Ba1 O6 Ta2 in P-31m, no. 162 was studied in a search for hops corrected in HSE06 (with a learned potential, which alone relaxed some or all structures), where its HSE06 migration barrier of interstitial Cu along the lowest-energy path equals 0.263 eV.
Within DFT (r2SCAN), the Li_{i} defect in Bi6 O19 Sr4 in I23, no. 197 is found to have a partial atomic volume of a single added Li atom of 11.2 Å3 and a change in total magnetization of the cell upon insertion of one Li atom of 0.00 μB.
Within r²SCAN+U, Ag1 Ce1 O12 P4 in P21/c, no. 14 is found to have a bulk modulus K of 51 GPa.
Bi1 In1 S2 in R-3m, no. 166 was studied in DFT (r2SCAN), where its bulk modulus K equals 40 GPa.
Cu2GeSe2S in Cmc21 was studied in hybrid DFT (HSE06), where its calculated minimum direct energy gap equals 1.02 eV.
Within DFT (r2SCAN), Al1 Na1 Ni2 in P63/mmc, no. 194 is found to have a bulk modulus K of 47 GPa.
Au4 Ga7 Y3 in Immm, no. 71 was studied in DFT (r2SCAN), where its calculated band gap equals 0.00 eV.
Within r²SCAN+rVV10, CdAlAsSe in R3m is found to have a crystal density of 4.66 g/cc, an energy relative to the most stable decomposition products of 241 meV per atom, a cohesive energy of 3.14 eV/atom and a D(E_F) of 0.14 per eV per atom.